{"compound": "the transition state of the gas-phase protolysis MoCl3I2 + HI → MoCl2I3 + HCl", "system": "doublet path", "method": "ωB97X-D3(BJ)", "d(H–Cl) of the forming bond [Å]": 1.71, "Mayer bond order (MBO) of the H–Cl bond being formed": 0.30}